Calculated properties

| Formula | Space group | System | Method | Remark | Ionization energy [eV] | measured |
|---|---|---|---|---|---|---|
| titanium dioxide (TiO2) | Pnma | (0 1 0) facet, 3.8 Å slab | DFT-PBE | - | 7.81 | TiO2 (phase not stated): ionisation energy 7.3 eV |
| rh-indium oxide | - | (0001) facet, 7.4 Å slab | PBEsol+D3(BJ) | - | 6.81 | In2O3 (Ia-3): ionisation energy 8.15 eV |
| gold(III) oxide (Au2O3) | Fdd2 | (0 1 0) facet, 9.7 Å slab | DFT-PBEsol | - | 6.18 | - |
| NaCrSe2 | - | slab model of the (11-20) surface, thickness: approx. 8 Å, indexing: ordered cell, substitution: Hg for outermost Na | hybrid DFT (HSE06) | - | 5.85 | - |
| H2ZnO2 | P-3m1 | sheet, 1 layer | PBEsol+D3(BJ)+U | - | 4.14 | - |
| monoclinic hafnium oxide | P2_1/c | (0 1 0) facet, 10.3 Å slab | vdW-DF-cx | - | 3.78 | - |
| Pt4Tl2Bi3I3 | Cm | sheet, 1 layer | hybrid DFT (HSE06) | doubtful | 5.26 | - |
| indium monoselenide (InSe) | - | atomically thin sheet | DFT-PBEsol | - | 6.00 | - |
| BGaAlP3 | Imm2 | (0 1 0) facet, 3.6 Å slab | revPBE+D3(BJ) | - | 5.19 | - |
| Na2MgCl4 | Pbam | (1 0 0) facet, 17.2 Å slab | PBEsol+D3 | - | 6.47 | - |
| KMgAs | P4/nmm | (1 0 0) facet, 11.4 Å slab | RPBE | - | 3.23 | - |
| SnGeO4 | P2_1/c | (0 0 1) facet, 4.9 Å slab | HSE06@PBE | - | 8.67 | - |